DFT results

Crystal & Case & Functional & Remark & Transition level above valence band of amorphous InGaZnO4 (+2/0) [eV] \\
\hline
V_O near the a-SiO2/a-InGaZnO4 interface, model 2 & in the amorphous InGaZnO4, 3.4 Å away from interface 2 & DFT-HSE06 & one site in one model; the glass itself may hold the carrier; includes a wider rearrangement of the stack; a lower structure may be missing; this method missed its lab check & 2.25 \\